Simulation summary

r2SCAN with spin–orbit coupling predicts that conduction-band electrons in BiAs<sub>2</sub>S<sub>4</sub> (space group P1, No. 1) (remark: The undoped crystal's own electrons and holes change the coefficient by 10 μV/K or more up to 10¹⁸ per cm³ at 900 K, and the second set's often at heavier doping and lower temperature too. Those values hang on the gap, and on giving electrons and holes the same relaxation time. r2SCAN usually makes a gap too narrow. HSE06 gives these bands a gap of 1.36 eV) has a Seebeck coefficient α for a doping density of 1e+18/cm³ at 900 K of -495 uV/K, a Seebeck coefficient α for a doping density of 1e+19/cm³ at 900 K of -480 uV/K, a Seebeck coefficient α for a doping density of 1e+20/cm³ at 900 K of -287 uV/K and a Seebeck coefficient α for a doping density of 1e+21/cm³ at 900 K of -105 uV/K.

DFT-r2SCAN predicts that Cu<sub>2</sub>CdGeSe<sub>3</sub>S (space group Cm, No. 8) has a vibrational Helmholtz free energy at 50 K of 28 meV per atom, a vibrational Helmholtz free energy at 100 K of 23 meV per atom, a vibrational Helmholtz free energy at 200 K of 0.0 meV per atom, a vibrational Helmholtz free energy at 298 K of -33 meV per atom, a vibrational Helmholtz free energy at 600 K of -178 meV per atom and a vibrational Helmholtz free energy at 1000 K of -430 meV per atom.